Computed values

- F<sub>4</sub>KMn (space group P2<sub>1</sub>/c), (010) facet, slab thickness = 7.7 Å: hybrid DFT (HSE06) theoretical band gap 4.48 eV
- Sc2ZnN (space group Cmcm): WC theoretical band gap 0.00 eV
- Bi (space group P6<sub>3</sub>/mmc), neutral monovacancy (V<sub>Bi</sub>), simulation box of 32 atoms: DFT (PBEsol) density of states within about 0.4 eV of the Fermi level 0.404 states/eV per atom
- GeHf<sub>3</sub> (space group P1), neutral Hf self-interstitial (Hf<sub>i</sub>), Ge-rich limit, 32-atom supercell: DFT (r2SCAN) defect formation energy 4.83 eV
- SrCa2ZnN (space group Pmmm), K substituting for Sr, 1 in 6: DFT (PBEsol) substitution energy 1.43 eV
- Cs<sub>2</sub>FeH<sub>6</sub>Mg (space group P-3m1): hybrid DFT (HSE06) elastic constant C44 7.33 GPa, Poisson's ratio (Hill average) 0.250, longitudinal speed of sound in a polycrystal 3.344 km/s, transverse speed of sound in a polycrystal 1.930 km/s, elastic Debye temperature 250.6 K
- Ga<sub>2</sub>NiPtSr (space group Cmme): r2SCAN+SOC density of states within about 0.4 eV of the Fermi level 0.511 states/eV per atom
- S<sub>4</sub>Se<sub>4</sub>SnW<sub>3</sub> (space group Pm), neutral Se monovacancy (V<sub>Se</sub>) (site 1 of 4), simulation box of 24 atoms: OFR2 density of states within about 0.4 eV of the Fermi level 0.186 states/eV per atom
- C<sub>2</sub>ClFLa<sub>2</sub>N<sub>4</sub> (space group Pm): hybrid DFT (HSE06) theoretical band gap 4.50 eV
- AuTi<sub>2</sub> (space group I4/mmm): DFT (r2SCAN) density of states within about 0.2 eV of the Fermi level 0.428 states/eV per atom, mean Fermi velocity 4.258 10⁵ m/s
- MgNSc<sub>2</sub> (space group P6<sub>3</sub>/mmc), (10-10) facet, slab thickness = 13.9 Å: v2-sregTM density of states within about 0.2 eV of the Fermi level 0.934 states/eV per atom
- MgMoO<sub>4</sub> (space group Cmcm), neutral Mg monovacancy (V<sub>Mg</sub>), simulation box of 36 atoms: DFT (PBEsol) net spin moment of the cell 1.999 μB, largest spin moment on one atom 0.292 μB
- O<sub>4</sub>Sr<sub>2</sub>Zr (space group Pbam): r2SCAN+rVV10 volume 14.8 Å³ per atom
- Al<sub>5</sub>AsInSb<sub>5</sub> (space group Pm): PET-MAD-S 1.6 (machine-learned potential) shear modulus (Hill average) 26.30 GPa, Young's modulus (Hill average) 67.44 GPa, highest zone-centre vibration of the computed cell 340.9 cm⁻¹, energy of mixing from InAl5Sb6 and InAl5As6 in the Pm structure 12.09 meV/atom, Poisson's ratio (Hill average) 0.282, Vickers hardness (empirical estimate) 3.971 GPa
- HfS<sub>3</sub>Se<sub>3</sub>Sn<sub>2</sub>, neutral S monovacancy (V<sub>S</sub>) (next to 1 Hf and 2 Sn) in a sheet, 27-atom supercell, elemental reference states: r2SCAN+SOC (remark: doubtful: it includes the strain energy of another functional's geometry) defect formation energy 2.18 eV
- Cd<sub>2</sub>MgS<sub>3</sub> (space group Immm), (001) facet, slab thickness = 11.3 Å: BEEF-vdW electron affinity 5.05 eV
- L10 AuCu, (101) facet, slab thickness = 6.6 Å: hybrid DFT (HSE06) work function 4.87 eV
- CoMo<sub>2</sub>Ni (space group P4/mmm), neutral Mo monovacancy (V<sub>Mo</sub>), simulation box of 32 atoms: DFT (r2SCAN) mean outward shift of the defect site's first shell of neighbours -0.038 Å, largest shift of a host atom 0.062 Å
- As<sub>6</sub>BaCa<sub>5</sub> (space group Amm2): DFT (r2SCAN) volume 28.2 Å³ per atom
- GaIr<sub>2</sub>Ni (space group Fm-3m), substitutional Ru on the Ir site (Ru<sub>Ir</sub>), on 1 of 16 sublattice sites: DFT (r2SCAN) lattice constant a 5.956 Å, mean distance from the doped site to its 8 nearest neighbours 2.564 Å, change in volume per atom -0.058 %
- Co<sub>5</sub>MoPt<sub>6</sub> (space group Immm): EAM (force field) shear modulus (Hill average) 64.29 GPa, Young's modulus (Hill average) 176.7 GPa, Poisson's ratio (Hill average) 0.375, longitudinal speed of sound in a polycrystal 4.445 km/s, transverse speed of sound in a polycrystal 1.990 km/s, elastic Debye temperature 282.0 K
- As<sub>2</sub>Ba<sub>2</sub>Mg (space group Cmc2<sub>1</sub>): DFT (r2SCAN) volume 32.8 Å³ per atom
- Gd<sub>3</sub>OSn (space group C222): DFT (PBEsol) lattice constant a 6.749 Å, lattice constant b 6.750 Å, lattice constant c 4.737 Å
- C<sub>2</sub>N<sub>2</sub>Nb<sub>3</sub>Ti (space group I4/mmm), neutral C on the N site (C<sub>N</sub>), simulation box of 32 atoms: DFT (r2SCAN) density of states within about 0.4 eV of the Fermi level 0.383 states/eV per atom